{"formula": "amorphous InGaZnO₄ with a low mass density of 4.75 g cm⁻³", "case": "O atom (bonded to 1 In, 1 Ga and 1 Zn; to 1 In and 2 Ga without the defect; 1.46 Å from the defect) at interstitial H (charge +1; as a hydroxyl; nearest metals Ga at 2.2 Å, Zn at 2.3 Å, Zn at 2.4 Å, In at 3.1 Å and Ga at 3.1 Å)", "xc": "HSE06 on r2SCAN geometries", "remark": "such values missed their lab check; a learned potential made the glass; includes a lasting rearrangement of the glass; the sign means little, as η is near 1", "¹⁷O quadrupolar coupling constant C_Q [MHz]": 2.72}